Computed values

1. fluorinated monoclinic HfO2(001) at 7.6 bridging F per square nanometre, following adsorption of 3.8 HF per square nanometre, lateral cell area of 1.05 nm²: r2SCAN+rVV10 (remark: from a provisional projection; the starting surface has a lower form) ICOHP(F-Hf), mean for added F bonded to 1 Hf -6.63 eV, ICOBI-derived mean bond order of F–Hf bonds formed by added F having 1 Hf in the first coordination shell 0.76